trigonal Hf4Sn2N3 (space group P-3m1), (0001) surface, slab: large by RPBE → O adsorption energy (RPBE) 1.53 eV
Fe5Ni7 (space group C2/m), (001) surface, slab: large by RPBE → O adsorption energy (RPBE) 0.03 eV
trigonal PdPt4Ag5F2 (space group P-3m1), (0001) surface by RPBE → O adsorption energy (RPBE) 3.42 eV, OOH adsorption energy (RPBE) 4.61 eV, DFT-RPBE adsorption energy of atomic oxygen minus that of OOH -1.19 eV
orthorhombic Na2PdPtIn (space group Imm2), (100) surface by RPBE (remark: relaxed again to an a axis 6% longer than its try's) → O adsorption energy (RPBE) 0.82 eV, CO adsorption energy (RPBE) -1.17 eV, DFT-RPBE adsorption energy of atomic oxygen minus that of CO 2.00 eV
rhombohedral YHfPd6 (space group R-3m), (0001) surface by RPBE → O adsorption energy (RPBE) 0.48 eV
Fe3Ni3In2N2 (space group R-3m), (01-12) surface by RPBE → O adsorption energy (RPBE) 0.49 eV, CO adsorption energy (RPBE) -1.51 eV, DFT-RPBE adsorption energy of atomic oxygen minus that of CO 2.00 eV
tetragonal TiV5W3Ag (space group P4/nmm), (001) surface, slab: large by RPBE → O adsorption energy (RPBE) 0.36 eV
monoclinic Pd5AgAu3In (space group C2/m), (001) surface by RPBE → O adsorption energy (RPBE) 1.63 eV, OH adsorption energy (RPBE) 0.97 eV, DFT-RPBE adsorption energy of atomic oxygen minus that of OH 0.66 eV
PdCu5Au6 (space group P4/mmm), (001) surface, slab: large by RPBE → O adsorption energy (RPBE) 2.91 eV, OOH adsorption energy (RPBE) 4.50 eV, DFT-RPBE adsorption energy of atomic oxygen minus that of OOH -1.60 eV
orthorhombic Ni3Pt13Cu2 (space group Cmmm), (313) surface by RPBE → O adsorption energy (RPBE) 0.80 eV, OH adsorption energy (RPBE) 0.39 eV, DFT-RPBE adsorption energy of atomic oxygen minus that of OH 0.40 eV
cubic Sc3ZrP4 (space group Pm-3m), (310) surface, slab: large by RPBE → O adsorption energy (RPBE) -1.11 eV
monoclinic Fe5Pt4 (space group C2/m), (001) surface, slab: large by RPBE → O adsorption energy (RPBE) 1.30 eV